DFT results

At the PBEsol level, LaY3Lu4O12 (lanthanum yttrium lutetium oxide) (Pm, #6) shows a computed band gap of 4.32 eV.
According to r2SCAN, a Cu-for-Ag substitution (Cu_Ag) (site 1 of 2) in Pt-Ag compound PtAg3 (I4/mmm, #139) (1 out of 24) has a substitution energy of 0.21 eV.
At the r2SCAN+rVV10 level, the manganese gallate(010) surface (C2/m, #12) (7.5 Å thick film) (remark: not the ground state) shows a total magnetic moment per atom of 0.71 μ_B/atom.
According to HSE06, Cl substituting for F (next to 1 Na and 2 Y) in NaLiY2F8 (Cmcm) (1 in 16) has a computed largest gap near E_F of 8.074 eV and a computed gap between the highest occupied and lowest unoccupied levels of 8.074 eV.
At the r2SCAN level, Ag3Al2GaS6 (silver aluminum gallium sulfide) (P31m, #157) shows an enthalpy of formation of -0.73 eV per atom.
At the HSE06 level, Li substituting for Sn in hexagonal Mn3Sn (P63/mmc) (1 in 6) (remark: doubtful: it includes the strain energy of another functional's geometry) shows a substitution energy of 2.34 eV.
At the HSE06 level, the BGaN2(11-20) surface (P3m1, #156) (7.2 Å thick film) shows a specific surface energy of 0.58 J/m2.
According to PBEsol, YMn2Si (yttrium manganese silicide) (R3m, #160) has an enthalpy of formation of -0.41 eV per atom.
At the r2SCAN level, a Nb-for-Hf substitution (Nb_Hf) (site 1 of 2) in C2Hf4SbZn (P-6m2, #187) (1 out of 16) shows a lattice parameter along the a axis of 3.318 angstrom, a lattice parameter c of 13.95 angstrom, a mean dopant–neighbour distance over the 3 closest atoms of 2.240 angstrom and a relative variation of the volume per atom of -0.567 %.
According to PET-OMAD-S (machine-learned potential), the (11-20) face of BaPd2Ge (barium palladium germanide) (R-3m, #166) (8.7 Å thick film) has a specific surface energy of 0.87 J/m2.
According to r2SCAN+SOC, the neutral Y vacancy (V_Y) in YHfGe (yttrium hafnium germanide) (P4/nmm, #129) (24-atom supercell, referenced to the pure elements) (remark: doubtful: it includes the strain energy of another functional's geometry) has a formation energy E_f of 3.75 eV.
At the HSE06 level, a neutral Al-on-Mg antisite defect (Al_Mg) in Mg-Y-Zn-Al compound Mg3Y3Zn2Al (P31m, #157) (27-atom supercell, referenced to the pure elements) (remark: doubtful: it includes the strain energy of another functional's geometry) shows a formation energy E_f of -0.56 eV.
At the r2SCAN+SOC level, a neutral Se vacancy (site 3 of 7) in a sheet of Hf2Ti2Se7Te (36-atom cell) shows a density of states within about 0.4 eV of the Fermi energy of 0.394 states/eV per atom.
At the PET-OMat-S (machine-learned potential) level, the Co-Pd-Ni compound Co7Pd4Ni3 (P3m1, #156) shows a second-order elastic constant C44 of 51.62 GPa and a Poisson's ratio (Voigt–Reuss–Hill average) of 0.333.
According to HSE12s, the BrHSSr(11-20) surface (P6_3mc, #186) (9.3 Å thick film) (remark: doubtful: it includes the strain energy of another functional's geometry) has a specific surface energy of 0.30 J/m2.
At the r2SCAN level, the Zr-Mn-Ga compound ZrMnGa5 (P4/mmm, #123) shows a density of states within about 0.4 eV of the Fermi energy of 0.385 states/eV per atom, a spin polarization near E_F of -7.91 % and a highest spin magnetic moment among all atomic sites of 2.728 μB.
According to MS-PBEl, P substituting for C in Y2CS (R-3m) (1 in 7) (remark: doubtful: it includes the strain energy of another functional's geometry) has a substitution energy of -2.25 eV.
According to PBEsol, the (110) surface of V5Se4 (I4/m) (6.5 Å film) has a WF of 3.72 eV.
At the HSE06 level, the CaClNSr(11-20) surface (R3m, #160) (3.7 Å thick film) shows an electron affinity χ of 1.39 eV.
According to PBEsol, a (10-10) thin film of Mn-Fe-Al compound Mn2Fe3Al4 (thickness t ≈ 14 Å (ordered-cell indices)) has a density of states within about 0.2 eV of the Fermi energy of 0.847 states/eV per atom, a spin polarization near E_F of -19.26 % and a highest spin magnetic moment among all atomic sites of 3.335 μB.
According to HSE06, the Al2Ga3NP4(010) surface (Cm, #8) (7.5 Å thick film) has a computed smallest direct gap of 2.377 eV.
According to HSE06, the (11-20) face of BaPdP (barium palladium phosphide) (P-6m2, #187) (6.2 Å thick film) (remark: doubtful: it includes the strain energy of another functional's geometry) has a specific surface energy of 0.81 J/m2.
At the LDA level, a neutral Sn vacancy in SnSi11 (C222) (48-atom cell) (remark: doubtful) shows a net spin magnetization integrated over the cell of 0.003 μB.
According to MS2, the (10-10) surface of LiRhSe2 (P-3m1) (6.5 Å film) has an electron affinity χ of 5.20 eV.